Simulation summary

With HSE06+D3, we obtain for cadmium antimonide (Pbca, orthorhombic) an isotropic shear modulus of 23.7 GPa, an isotropic Young's modulus of 62.1 GPa, an isotropic Poisson's ratio of 0.310, an elastic constant C11 of 82.9 GPa, an elastic constant C12 of 40.1 GPa and an elastic constant C13 of 32.9 GPa.

Calculations on α-aluminum oxide with SCAN yield an isotropic shear modulus of 169 GPa, an isotropic Young's modulus of 417 GPa, an isotropic Poisson's ratio of 0.235, an elastic constant C11 of 512 GPa, an elastic constant C12 of 168 GPa and an elastic constant C13 of 122 GPa. As measured, it has a shear modulus of 162 GPa (α (corundum), ceramic, 99.9% pure), a Young's modulus of 380 GPa (corundum, synthetic), a Poisson's ratio of 0.24 (cutting tool ceramic), a C11 of 497.2 GPa (trigonal (rhombohedral), single crystal), a C12 of 162.8 GPa (trigonal (rhombohedral), single crystal) and a C13 of 112.2 GPa (trigonal, single crystal, 300 K).